First-principles data

r²SCAN gives Ir6RhV (space group P4/mmm) a mean imaginary part of the interband dielectric function from 800 to 2500 nm of 76.

r2SCAN+rVV10 predicts that La6Ge2TeSe3 (space group C2/m) has a mean imaginary part of the interband dielectric function from 800 to 2500 nm of 6.0.

r²SCAN gives Cu4ZrHf2Ge4 (space group Immm) a mean imaginary part of the interband dielectric function from 800 to 2500 nm of 24.

r²SCAN predicts that InFeRh2 (space group P4/mmm) has a mean imaginary part of the interband dielectric function from 800 to 2500 nm of 28.

r²SCAN predicts that InNi2FeN (space group P4/mmm) has a mean imaginary part of the interband dielectric function from 800 to 2500 nm of 22.

r²SCAN gives GaNiTi (space group P63/mmc) a mean imaginary part of the interband dielectric function from 800 to 2500 nm of 30.

r²SCAN gives InAgTi4 (space group Cmmm) a mean imaginary part of the interband dielectric function from 800 to 2500 nm of 41.

r²SCAN gives sodium trichloride (space group Pm-3n) a mean imaginary part of the interband dielectric function from 800 to 2500 nm of 6.7.

r²SCAN gives RuLaGe (space group I4/mmm) a mean imaginary part of the interband dielectric function from 800 to 2500 nm of 19.

r²SCAN gives Sc8P3Se4S (space group R-3m) a mean imaginary part of the interband dielectric function from 800 to 2500 nm of 7.6.

r²SCAN gives NiPtGe2 (space group P21/m) a mean imaginary part of the interband dielectric function from 800 to 2500 nm of 26.

r²SCAN gives Ga5CuRh6 (space group Cmmm) a mean imaginary part of the interband dielectric function from 800 to 2500 nm of 22.

r²SCAN predicts that RhMnHf2 (space group P4/mmm) has a mean imaginary part of the interband dielectric function from 800 to 2500 nm of 24.

r²SCAN gives Ti3CP (space group Cmcm) a mean imaginary part of the interband dielectric function from 800 to 2500 nm of 33.

r²SCAN gives Sr3Si5 (space group Cmcm) a mean imaginary part of the interband dielectric function from 800 to 2500 nm of 16.

r²SCAN predicts that AgCuNi2N (space group P4/mmm) has a mean imaginary part of the interband dielectric function from 800 to 2500 nm of 23.